Simulation summary

HSE gives the (100) orthorhombic Ni3Cu surface [Imm2] (3.7 Å thick film) a net spin moment of 0.7 Bohr magnetons per atom.

vdW-DF-C09 predicts that the (0001) trigonal Mn2Ga2Sn surface [P-3m1] (9.9 Å thick film) has a net spin moment of 1.0 Bohr magnetons per atom.

optPBE-vdW predicts that Cs2InCrI6 [Fm-3m] (remark: not the ground state) has a net spin moment of 0.3 Bohr magnetons per atom.

r²SCAN predicts that the (10-11) rhombohedral Co4Cu surface [R-3m] (4.2 Å thick film) has a net spin moment of 1.5 Bohr magnetons per atom.